| Formula | Space group | System | Theory | Remark | Result |
|---|---|---|---|---|---|
| Si | - | Cu migration by the interstitial mechanism, diamond-cubic, charge +1 | DFT-r2SCAN | - | 3D migration barrier 0.07 eV |
| diamond-cubic C | - | interstitial gallium (Gaᵢ) diffusion, q = +1 | RPA+ on r2SCAN's orbitals | - | E_m along [0 1 1] 3.29 eV |
| triclinic CuSb₂F₁₂ | P1̄ | (010) face, half a layer of Cu termination above 6 F | r2SCAN+rVV10 | - | site-projected magnetic moment of the outermost Cu atoms 0.78 Bohr magnetons |
| α-quartz SiO₂ | - | defect pair of a carbon dopant on an oxygen site and a sulfur dopant on an oxygen site | DFT-HSE06 | C_O–S_O(-1) has rearranged away from the named sites | binding energy of the complex for (C_O–S_O)⁻¹ formed from C_O⁻¹ + S_O⁰ (energy released on pairing) 0.93 eV |
| tetragonal BeCdTe₂ | I4̄2d | beryllium vacancy, growth conditions giving the lowest defect formation energy | r2SCAN+rVV10 with HSE06 band edges | further charges may be stable | defect formation energy ΔH_D,q (q = +3, E_F = E_V) 2.19 eV; defect formation energy ΔH_D,q (q = +2, E_F = E_V) 1.69 eV; defect formation energy ΔH_D,q (q = +1, E_F = E_V) 1.80 eV; defect formation energy ΔH_D,q (q = 0, E_F = E_V) 1.99 eV; defect formation energy ΔH_D,q (q = -1, E_F = E_V) 2.18 eV; defect formation energy ΔH_D,q (q = -2, E_F = E_V) 2.80 eV |
| tetragonal HfSiO₄ | I4₁/amd | antisite silicon on the hafnium sublattice | DFT-r2SCAN | the host may rearrange around Si_Hf(+2) | (+2/+1) charge transition level above the VBM -0.32 eV |
| BaP2 | P21/c | (001) surface, ending in P over Ba and P | r2SCAN+rVV10 | - | E_vac − E_F 3.53 eV |
| monoclinic ZrO2 | P21/c | Nb on Zr's site next to Sc on Zr's site | DFT-r2SCAN | - | lowest energy found relative to the nearest-neighbour configuration for defects 4.56 Å apart in charge state 0 0.12 eV |